First-principles data

r²SCAN+rVV10 run on NiTaSe5 (space group Cmcm) finished: interband ε2 (3 eV) = 7.1, interband ε2 (5 eV) = 7.9
r2SCAN run on BiInAu2 (space group R-3m) finished: interband ε2 (0.5 eV) = 62, interband ε2 (0.75 eV) = 61, interband ε2 (1 eV) = 45, interband ε2 (1.25 eV) = 30, interband ε2 (1.5 eV) = 23, interband ε2 (2 eV) = 15
r2SCAN run on AlZn4Ba2Si3 (space group P-4m2) finished: interband ε2 (0.5 eV) = 46, interband ε2 (0.75 eV) = 21, interband ε2 (1 eV) = 18, interband ε2 (1.25 eV) = 14, interband ε2 (1.5 eV) = 12, interband ε2 (2 eV) = 19
r2SCAN run on ZnAg6Mg5 (space group Immm) finished: interband ε2 (3 eV) = 5.2, interband ε2 (5 eV) = 2.3
r2SCAN run on SnAuSr2 (space group P4/mmm) finished: interband ε2 (0.5 eV) = 17, interband ε2 (0.75 eV) = 30, interband ε2 (1 eV) = 33, interband ε2 (1.25 eV) = 27, interband ε2 (1.5 eV) = 21, interband ε2 (2 eV) = 9.0
r2SCAN run on Ga3Pd2Mg4 (space group C2/m) finished: interband ε2 (0.5 eV) = 83, interband ε2 (0.75 eV) = 64, interband ε2 (1 eV) = 42, interband ε2 (1.25 eV) = 31, interband ε2 (1.5 eV) = 26, interband ε2 (2 eV) = 18
r2SCAN run on Cu3LaP2 (space group C2/m) finished: interband ε2 (3 eV) = 14, interband ε2 (5 eV) = 8.5
r2SCAN run on Al4AuRhSr2 (space group Amm2) finished: interband ε2 (3 eV) = 10, interband ε2 (5 eV) = 4.7
r2SCAN run on Sn2Pd3Se2 (space group R-3m) finished: interband ε2 (0.5 eV) = 51, interband ε2 (0.75 eV) = 32, interband ε2 (1 eV) = 24, interband ε2 (1.25 eV) = 24, interband ε2 (1.5 eV) = 21, interband ε2 (2 eV) = 22
r2SCAN run on AlZn2Ni9 (space group P4/mmm) finished: interband ε2 (0.5 eV) = 42, interband ε2 (0.75 eV) = 61, interband ε2 (1 eV) = 66, interband ε2 (1.25 eV) = 42, interband ε2 (1.5 eV) = 30, interband ε2 (2 eV) = 20
r2SCAN run on Ir4Ca3Ge4 (space group Immm) finished: interband ε2 (3 eV) = 9.6, interband ε2 (5 eV) = 5.4
r2SCAN run on YPtAl2 (space group Cmcm) finished: interband ε2 (3 eV) = 11, interband ε2 (5 eV) = 9.4
r²SCAN+rVV10 run on Mg2InBi (space group P4/mmm) finished: interband ε2 (3 eV) = 14, interband ε2 (5 eV) = 2.8
r2SCAN run on In3Y2Si2 (space group C2/m) finished: interband ε2 (3 eV) = 18, interband ε2 (5 eV) = 7.3
r2SCAN run on Ca3PdZn (space group P21/m) finished: interband ε2 (3 eV) = 4.5, interband ε2 (5 eV) = 3.5
r2SCAN run on ZnCu2Ir (space group P4/mmm) finished: interband ε2 (0.5 eV) = 20, interband ε2 (0.75 eV) = 28, interband ε2 (1 eV) = 33, interband ε2 (1.25 eV) = 23, interband ε2 (1.5 eV) = 23, interband ε2 (2 eV) = 23
r²SCAN+rVV10 run on La8PSe4S3 (space group R-3m) finished: interband ε2 (3 eV) = 3.3, interband ε2 (5 eV) = 6.2
r2SCAN run on Pd9Zr2Hf (space group P4/mmm) finished: interband ε2 (0.5 eV) = 4.9, interband ε2 (0.75 eV) = 6.6, interband ε2 (1 eV) = 12, interband ε2 (1.25 eV) = 15, interband ε2 (1.5 eV) = 19, interband ε2 (2 eV) = 36
r²SCAN+rVV10 run on Ca2InBi4 (space group I4/mmm) finished: interband ε2 (3 eV) = 5.0, interband ε2 (5 eV) = 6.1
r2SCAN run on BiPd6Y12 (space group Im-3) finished: interband ε2 (0.5 eV) = 40, interband ε2 (0.75 eV) = 41, interband ε2 (1 eV) = 37, interband ε2 (1.25 eV) = 30, interband ε2 (1.5 eV) = 27, interband ε2 (2 eV) = 16
r2SCAN run on PdRhLa2P2O2 (space group P-4m2) finished: interband ε2 (3 eV) = 7.7, interband ε2 (5 eV) = 5.0
r2SCAN run on AlCuPd2Sc4 (space group R-3m) finished: interband ε2 (3 eV) = 8.2, interband ε2 (5 eV) = 9.1
r2SCAN run on La6In5Bi (space group Immm) finished: interband ε2 (0.5 eV) = 52, interband ε2 (0.75 eV) = 43, interband ε2 (1 eV) = 28, interband ε2 (1.25 eV) = 25, interband ε2 (1.5 eV) = 23, interband ε2 (2 eV) = 23
r2SCAN run on CaPdGa6 (space group P4/mmm) finished: interband ε2 (3 eV) = 16, interband ε2 (5 eV) = 5.3
r2SCAN run on WTa8 (space group I4/mmm) finished: interband ε2 (3 eV) = 16, interband ε2 (5 eV) = 14
r2SCAN run on CuPt2Nb (space group P4/mmm) finished: interband ε2 (0.5 eV) = 57, interband ε2 (0.75 eV) = 34, interband ε2 (1 eV) = 33, interband ε2 (1.25 eV) = 36, interband ε2 (1.5 eV) = 34, interband ε2 (2 eV) = 24
r2SCAN run on NbVCrFe (space group F-43m) finished: interband ε2 (3 eV) = 22, interband ε2 (5 eV) = 14
r2SCAN run on Pt2MgCaGe2 (space group P-3m1) finished: interband ε2 (0.5 eV) = 14, interband ε2 (0.75 eV) = 15, interband ε2 (1 eV) = 22, interband ε2 (1.25 eV) = 21, interband ε2 (1.5 eV) = 13, interband ε2 (2 eV) = 8.1
r2SCAN run on PdCuTe2 (space group C2/m) finished: interband ε2 (0.5 eV) = 63, interband ε2 (0.75 eV) = 45, interband ε2 (1 eV) = 34, interband ε2 (1.25 eV) = 27, interband ε2 (1.5 eV) = 22, interband ε2 (2 eV) = 13
r2SCAN run on V5P2N (space group Pbam) finished: interband ε2 (3 eV) = 16, interband ε2 (5 eV) = 10
r²SCAN+rVV10 run on BiIrBa2N (space group P4/mmm) finished: interband ε2 (3 eV) = 11, interband ε2 (5 eV) = 6.4
r2SCAN run on Zn2CuSc3 (space group P4/mmm) finished: interband ε2 (3 eV) = 11, interband ε2 (5 eV) = 8.6